First-principles data

Task: estimate the DFT (r2SCAN) result for ordered PbS0.2Te0.8 [I4/mmm, #139] (-1% biaxial strain in the (001) plane).
Answer: theoretical bandgap energy 0.5 eV

Q: What does DFT (PBEsol) give for TiNbRuAl [F-43m] (at 10 GPa)?
A: The theoretical bandgap energy is 0.0 eV.

Q: What does MS2 give for W2AlC [P63/mmc, #194] (on the lattice of V2AlC)?
A: The theoretical bandgap energy is 0.0 eV.

Q: What does DFT (PBEsol) give for Ba2TaSnO6 [P4/mmm, #123] (+3% biaxial strain in the (001) plane)?
A: The theoretical bandgap energy is 0.0 eV.

Task: estimate the DFT (PBEsol) result for ordered Zr0.5Ti0.5N [Cmmm, #65] (+1% biaxial strain in the (010) plane, other dimensions held).
Answer: theoretical bandgap energy 0.0 eV

Task: estimate the DFT (PBE) result for CoPdSi2 [Pmn21, #31].
Answer: theoretical bandgap energy 0.0 eV

Q: What does HSE06@PBE give for Li3Hg2SbO6 [C2/m, #12]?
A: The theoretical bandgap energy is 2.0 eV.

Q: What does GW (G0W0@PBE) give for LiSrGaP2 [I-4m2] (-1% uniaxial strain along [110])?
A: The theoretical bandgap energy is 1.3 eV.

Task: estimate the DFT (PBEsol) result for D022 TaPd3 [I4/mmm, #139].
Answer: theoretical bandgap energy 0.0 eV

Q: What does GW (G0W0@PBE) give for 2H-SiC [P63mc] (-1.5% uniaxial strain along [0001], other dimensions held)?
A: The theoretical bandgap energy is 3.1 eV.
When unstrained SiC (2H, P63mc) is measured, the band gap is 3.3 eV.

Task: estimate the HSEsol result for wurtzite zinc selenide [P63mc, #186].
Answer: theoretical bandgap energy 2.4 eV
When it is measured, the band gap is 2.8 eV (wurtzite).

Task: estimate the DFT (PBEsol) result for HfV3N4 [P4/mmm, #123].
Answer: theoretical bandgap energy 0.0 eV